| crystal | space group | theory | result |
|---|---|---|---|
| Sc3Mg13 | Amm2 | DFT (r2SCAN) | imaginary part of the interband dielectric function at 0.5 eV 129; imaginary part of the interband dielectric function at 0.75 eV 79; imaginary part of the interband dielectric function at 1 eV 49; imaginary part of the interband dielectric function at 1.25 eV 35; imaginary part of the interband dielectric function at 1.5 eV 25; imaginary part of the interband dielectric function at 2 eV 16 |
| tetragonal Y3In | I4/mmm, no. 139 | DFT (r2SCAN) | imaginary part of the interband dielectric function at 3 eV 8.2; imaginary part of the interband dielectric function at 5 eV 7.7 |
| orthorhombic In3Ga8 | Immm, no. 71 | DFT (r2SCAN) | imaginary part of the interband dielectric function at 3 eV 13; imaginary part of the interband dielectric function at 5 eV 2.4 |
| MnNi4Pt4 | I4/mmm | DFT (r2SCAN) | imaginary part of the interband dielectric function at 0.5 eV 80; imaginary part of the interband dielectric function at 0.75 eV 55; imaginary part of the interband dielectric function at 1 eV 43; imaginary part of the interband dielectric function at 1.25 eV 34; imaginary part of the interband dielectric function at 1.5 eV 30; imaginary part of the interband dielectric function at 2 eV 22 |